DFT results

formula & symmetry & case & experimental value & method & remark & result \\
\hline
tetragonal RbKN$_{6}$ & I422 & - & - & HSE06 & - & bulk modulus K 19 GPa \\
Lu2Cu2In & P4/mbm & (100) surface, 7.2 Å film & - & BEEF-vdW & doubtful: it includes the strain energy of another functional's geometry & specific surface energy 1.28 J/m^2 \\
YCuAl2 & C2/m & neutral O interstitial, 36-atom cell, from the pure elements & - & r²SCAN+rVV10 & - & ΔE$_{f}$ -3.86 eV \\
cubic CdO & Pm$\bar{3}$n & V$_{\mathrm{Cd}}^{0}$, supercell size: 24 atoms & - & r²SCAN & - & total spin magnetic moment of the cell 2 μB; highest spin moment of any atom 0.285 μB \\
tetragonal Cs$_{2}$InCl$_{5}$ & I4mm & Tl$_{\mathrm{In}}$, on 1 of 4 sublattice sites & - & r²SCAN & - & cell parameter a 7.727 angstrom; unit-cell parameter c 9.788 angstrom; average distance from the dopant site to its 5 nearest neighbors 2.539 angstrom; relative change in mean atomic volume 0.350 % \\
tetragonal Hf$_{2}$Pt$_{2}$AlSb & I$\bar{4}$2d & (110)-oriented surface, 6.6 Å thick layer & - & r²SCAN & - & specific surface energy 1.92 J/m^2 \\
Rb2PoCl6 & I4/m & (101) surface, 11.9 Å film & - & HSE06 & - & avg. NN distance r$_{NN}$ 2.773 angstrom; geometric slab thickness excluding atomic radii 9.060 angstrom; shortest interatomic distance 2.580 angstrom \\
monoclinic Zr$_{3}$Ru$_{2}$Si$_{4}$ & C2/m & (010)-oriented surface, 4.0 Å thick layer & - & HSE12 & doubtful: it includes the strain energy of another functional's geometry & specific surface energy 2.21 J/m^2 \\
ZrCo2Al & Fm-3m & Hf substituting for Zr, 1 in 8 & - & vdW-DF-C09 & doubtful: the smearing may have much effect on the result & density of states N(E) averaged over approximately E$_{F}$ ± 0.4 eV 0.713 states/eV per atom; spin polarization ratio near the Fermi energy 14.65 %; total spin magnetic moment of the cell 5.15 μB; highest spin moment of any atom 0.348 μB \\
tetragonal MgVRu$_{2}$ & P4/mmm & - & - & r²SCAN+rVV10 & - & density of states N(E) averaged over approximately E$_{F}$ ± 0.4 eV 0.675 states/eV per atom \\
hexagonal AuCoS$_{2}$ & P6$_{3}$/mmc & (11$\bar{2}$0)-oriented surface, 6.6 Å thick layer & - & r²SCAN & - & specific surface energy 0.88 J/m^2 \\
rhombohedral Ba$_{4}$N$_{2}$F & R$\bar{3}$m & - & - & HSE06 & - & density of states N(E) averaged over approximately E$_{F}$ ± 0.4 eV 0.210 states/eV per atom \\
Cr & Im-3m & (311) surface, 6.4 Å film & Cr (bcc, Im-3m): mean surface energy = 2.2 J/m² & ADP (force field) & - & specific surface energy 2.34 J/m^2 \\
trigonal Nb$_{2}$VCN$_{2}$ & P3m1 & v$_{\mathrm{V}}^{0}$ (next to 3 C and 3 N), supercell size: 48 atoms & - & r²SCAN & - & average nearest-neighbor outward relaxation at the defect site 0.076 angstrom; largest host-atom relaxation distance 0.102 angstrom \\
Al4AsSb3 & I-42m & neutral Al vacancy (site 2 of 2), 32-atom cell, from the pure elements & - & LDA & doubtful: it includes the strain energy of another functional's geometry & ΔE$_{f}$ 3.05 eV \\
Ca2RuH6 & Fm-3m & - & - & SevenNet-0 (machine-learned potential) & - & formation energy -0.65 eV/atom \\